We ran transition-state theory on rev-vdW-DF2//r²SCAN+rVV10 on (1-ethyl-1,4-cyclohexadiene)(ethylbenzene)ruthenium adsorbed on a full inhibitor layer of butanal (bound by butanal → C4H7O* + ½ H2; 3.8 per nm²), less one molecule per cell, on bare Ru(0001) (1.57 nm² cell, gas at 10 Pa) (remark: not checked against measurements; with estimated vibrations) and found that its log10 of the equilibrium fractional coverage by the intact molecule, ignoring reactions (250 °C) is -8.6.
We ran PBEsol on the polar o-phase of Hf0.5Zr0.5O2 (Pca2_1) with Ge substituting 6.25% of the cations and 1.56% of the O sites left vacant without charge compensation (unstressed, one Hf15Zr15Ge2O63 special quasi-random structure, single-domain, long axis labelled 1, positive 3 along the polarization relative to the fluorite parent phase) (remark: not checked against measurements) and found that its elastic constant C44 is 75 GPa, its elastic constant C55 is 74 GPa and its elastic constant C66 is 108 GPa.
We ran HSE06 on r²SCAN geometries on a Ga atom (bonded to 4 O at 1.80 to 1.89 Å) (the lower in coupling of 2 such) in InGaZnO4 quenched into the amorphous state at 270 K ps⁻¹ (defect-free quenched configuration #8) (remark: such values missed their lab check; a learned potential made the glass) and found that its quadrupole coupling C_Q of ⁷¹Ga is -21.0 MHz.
We ran ωB97M-V/SMD//B3LYP-D4 on Si-O scission by HO2⁻(aq) (no O-O scission in the anion, SiO2 modeled as the cluster Si(OSiH3)F2-OSiH3) (with 3 extra explicit water molecules and 1 M etchant, via an associative route) (remark: this method missed its lab check; the change with temperature is unreliable) and found that its Gibbs energy barrier at 80 °C (largest rise from the reactants or any minimum reached first, even off the path) is 73.4 kJ/mol and its log10 of the Eyring rate per bond in s⁻¹ (80 °C, 1 mol/L of etchant) is 2.0.
We ran r²SCAN-D4/SMD//B3LYP-D4 on the aqueous cleavage of the B-O bond of [B(OH)F2-OSiH3]⁻ (a cluster model of borosilicate glass) by acid hydrolysis with H3O⁺ (3 extra explicit H2O, [etchant] = 1 M, dissociative mechanism) (remark: this method missed its lab check; rough, as its top isn't a saddle) and found that its Gibbs energy barrier at 25 °C (largest rise from the reactants or any minimum reached first) is 51.7 kJ/mol and its log10 of the Eyring rate per bond in s⁻¹ (25 °C, 1 mol/L of etchant) is 3.7.
We ran collision-limit rate theory on r²SCAN-D4//ωB97X-D3(BJ) on the gas-phase ligand-exchange reaction Nb(CH3)3Cl2 + AlH3 → NbH(CH3)3Cl + AlH2Cl (remark: not checked against measurements; no saddle was found, and the real rate may be far lower) and found that its log10 of an upper bound on the rate constant in cm³ molecule⁻¹ s⁻¹ (100 °C, high-pressure limit) is -9.6, its log10 of an upper bound on the rate constant in cm³ molecule⁻¹ s⁻¹ (200 °C, high-pressure limit) is -9.4, its log10 of an upper bound on the rate constant in cm³ molecule⁻¹ s⁻¹ (300 °C, high-pressure limit) is -9.3 and its log10 of an upper bound on the rate constant in cm³ molecule⁻¹ s⁻¹ (400 °C, high-pressure limit) is -9.3.
When an isolated pair of neutral Tc and Cs atoms (lowest electronic state found, positive if the Cs end is positive) is calculated with scalar-relativistic r²SCAN, the dipole moment (0.8 Å apart) is 3.22 D, the dipole moment (0.9 Å apart) is 4.11 D, the dipole moment (1 Å apart) is 3.33 D, the dipole moment (1.1 Å apart) is 1.84 D, the dipole moment (1.2 Å apart) is 1.39 D and the dipole moment (1.3 Å apart) is 0.22 D.
When the aqueous cleavage of the Si-H bond of Si(BH3⁻)(SiH3)(OH)-H (a cluster model of silicon with boron) by F⁻ (with 3 extra explicit water molecules and 1 M etchant, via an associative route) is calculated with ωB97M-V/SMD//B3LYP-D4 (remark: this method missed its lab check; continuum solvation is poor at so high a charge), the gas-phase electronic part of the Gibbs energy barrier at 25 °C is 293.0 kJ/mol, the continuum solvation part of the Gibbs energy barrier at 25 °C is -257.3 kJ/mol, the zero-point part of the Gibbs energy barrier at 25 °C is 11.8 kJ/mol, the thermal enthalpy part of the Gibbs energy barrier at 25 °C is -3.6 kJ/mol and the entropic (-TΔS) part of the Gibbs energy barrier at 25 °C is 61.3 kJ/mol.